Calculated properties

one additional Ir atom in an H-free amorphous SiOC network with 9% C, defect charge +3, E_F at mid-gap, mean over cells (lowest-energy site in each); HSE06 on r2SCAN geometries (remark: not checked against measurements; the glass is a bond-switching model); solution energy relative to a free Ir atom: 1.64 eV
attack of aqueous HF2⁻ that breaks the Si–Si bond of the Si cluster model SiH3-SiH3, associative pathway, 4 additional explicit waters, etchant concentration 1 mol/L; DLPNO-CCSD(T)/CBS//B3LYP-D4 plus ωB97M-V/SMD solvation (remark: this method missed its lab check; the change with temperature is unreliable); log10 k (Eyring, per bond, k in s⁻¹, 80 °C, 1 M etchant): -4.8
amorphous-phase In2O3, O atom (bonded to 4 In at 2.12 to 2.35 Å), defect-free, melt-quenched sample 6; LAK on r2SCAN geometries (remark: such values missed their lab check; a learned potential made the glass; the sign means little, as η is near 1); nuclear quadrupole coupling constant C_Q of ¹⁷O: -1.38 MHz
GaAlAs2 (P-4m2) with a substitutional Te concentration of 6.8×10²⁰/cm³ (3.12% of As lattice sites), long-range-ordered alloy, regularly spaced neutral dopants, constrained to the pristine r2SCAN cell, no SO coupling; HSE06 on r2SCAN geometries (remark: not checked against measurements); Fermi velocity relative to that of the undoped band, corrected for supercell zone folding: 1.01; fraction of spectral weight remaining in the unfolded band at the Fermi surface (FS): 98 %; Te-projected weight of the band at E_F: 2.6 %; projected weight of the undoped band on the atom to be replaced, at the Fermi surface: 1.1 %
cell of 16 SrO formula units in the NaCl structure with 1 Be substituting for Sr, unstressed R3m structure, pseudo-cubic axes ordered a ≤ b ≤ c; DFT (PBEsol) (remark: not checked against measurements); unit-cell dimension a: 5.100 angstrom; b-axis lattice constant: 5.100 angstrom; c-axis length: 5.100 angstrom; cell volume divided by the number of formula units: 33.16 Å3; maximum lattice angle deviation from 90°: 0.8 deg
gas-phase ion-pair formation e⁻ + Pt(OH)(dmap) → Pt(OH)⁻ + dmap⁺ (rearranged) + e⁻, dmap: 1-dimethylamino-2-propoxo; ωB97M-V//ωB97X-D3(BJ) (remark: not checked against measurements); thermochemical reaction threshold ΔE(0 K): 6.66 eV
rutile TiO2 (P42/mnm, #136), point defect In(Ti), chemical potentials referenced to the elemental phases; hybrid DFT (HSE06) (remark: a hybrid suits this metal reservoir poorly; not checked against measurements); E_f(q = +1, E_F = E_VBM): 6.44 eV
orthorhombic Hf0.5Zr0.5O2 between TiN(111) electrodes with 5.6 more O per nm², O atom (bonded to 2 Hf at 2.01 to 2.63 Å, 1 Zr at 2.13 Å and 1 La at 2.26 Å; bonded to the added La; 4.0 Å into the orthorhombic Hf0.5Zr0.5O2 from the electrode's outer plane that the polarization points away from) at La on Zr's site (2.9 Å into the orthorhombic Hf0.5Zr0.5O2 from the electrode's outer plane that the polarization points away from) in a stack; PBEsol ΔSCF on r2SCAN geometries (remark: atoms' shifts narrowly missed their lab check; one small model of the interface; the oxide has a head-to-head domain wall; the shift's zero is unsure by a few tenths of an eV); O 1s core-level binding energy shift, referenced to the mean line 3 to 5.5 Å from the metal in orthorhombic Hf0.5Zr0.5O2 without the defect: -0.63 eV; initial-state part of the O 1s shift (relative to the mean line 3 to 5.5 Å from the metal in the orthorhombic Hf0.5Zr0.5O2 without the defect): -0.70 eV; final-state (screening) part of the O 1s shift (relative to the mean line 3 to 5.5 Å from the metal in the orthorhombic Hf0.5Zr0.5O2 without the defect): 0.07 eV
amorphous In-Ga-Zn-O (In:Ga:Zn = 2:1:3), O atom (bonded to 1 In, 1 Ga and 2 Zn; 3.61 Å from the defect) at interstitial H (charge -1; as H on metal; nearest metals In at 1.8 Å, Zn at 2.4 Å, Zn at 2.5 Å, In at 2.8 Å and Zn at 3.0 Å); DFT (r2SCAN) (remark: such values missed their lab check; a learned potential made the glass; usually not the lowest form at this charge); nuclear quadrupole coupling constant C_Q of ¹⁷O: -2.83 MHz; asymmetry parameter of the nuclear quadrupole interaction: 0.31
Ir (Fm-3m), randomly placed Re atoms on Ir sites, 2.9 per 100 lattice sites; DFT (PBEsol); typical d_NN(Re–Re): 4.48 angstrom; typical shortest Re–Ir distance for each Re atom: 2.68 angstrom; typical d_NN(Ir–Ir): 2.70 angstrom
organosilicate glass (SiCOH) with 25% of its bridges as Si-CH2-Si (Si32C16O48H32 model), reaction Si-C + HBr → Si-Br + H-C of one molecule with one Si-C bond, at one 1.87 Å bond picked for a low product, with the attacked Si bonded to 2 O and 2 C, and the leaving C to 2 H and 2 Si at angles of 103°, 114° and 116° to the bond, in the product; r2SCAN+rVV10 (remark: the glass is a bond-switching model); interatomic distance from the attacked Si center to the leaving-group C: 3.65 angstrom; distance from the molecule-derived Br to the attacked Si site: 2.22 angstrom; Br(molecule)–H(transferred) distance: 5.69 angstrom; internuclear distance r from the migrating H to the leaving-group C: 1.09 angstrom
MgZn7Se8 (F-43m, #216), point defect Mo(Zn), alloy with ordered site occupancy, 4b crystallographic site with 4 adjacent selenium atoms, 2.47 Å away on average; hybrid DFT (HSE06) (remark: less sure for a partly filled d or f shell; the host's gap may be too narrow); (2+/+) thermodynamic transition level above the valence band edge: 0.86 eV; (2+/+) thermodynamic transition level below the conduction band edge: 1.64 eV
GaN(0001) surface with 3/4 ML NH2 and 1/4 ML NH3 atop Ga, after substitution of Cl for 1.0 NH2 per nm², reaction NH2(surface) + 1/2 Cl2(g) → Cl(surface) + 1/2 N2(g) + H2(g), 1.05 nm² surface cell; HSE06//r2SCAN+rVV10 (remark: not checked against measurements; the polar slab has an unscreened field); mean energy of reaction for building up this coverage from zero: -1.19 eV
MoBr4* → MoBr3* + Br* on Mo(110) already carrying 7.1 × 10¹⁴ CH3/cm², surface cell area 1.12 nm²; RPBE//rev-vdW-DF2; E_TS relative to the gas-phase reactant: 1.76 eV
elementary step CH3NH2* → CH2NH2* + H* at the Al/Ru-terminated (110) surface of RuAl; rev-vdW-DF2 (remark: this method missed its lab check); E_a from the adsorbed reactant: 0.69 eV; E_TS relative to the gas-phase reactant: -0.55 eV
hexagonal La2O3 (P-3m1, #164), point defect Si(La), charge 0, spin 1/2, about Cs symmetry, nucleus: La with 7 O at 2.33 to 2.76 Å, 3.86 Å from the atom with the most spin, mean of 2 alike; hybrid DFT (HSE06) (remark: this charge is never the stable one; probably depends on the cell's size); spin density integrated over the atom's Voronoi cell: 0.005 electrons; N_d↑ − N_d↓ in the atom's PAW sphere: 0.003 electrons; f component of the site's PAW-sphere spin magnetisation: 0.002 electrons